Simulation summary

formula  symmetry  theory  result
Sc5Zr4Ag intermetallic  No. 123  r²SCAN  ⟨q_Bader⟩(Sc) 1.11 e; ⟨q_Bader⟩(Zr) -1.04 e; ⟨q_Bader⟩(Ag) -1.41 e
SrPd4CuSn2 intermetallic  No. 166  r²SCAN  ⟨q_Bader⟩(Sr) 1.40 e; ⟨q_Bader⟩(Pd) -0.65 e; ⟨q_Bader⟩(Cu) 0.24 e; ⟨q_Bader⟩(Sn) 0.48 e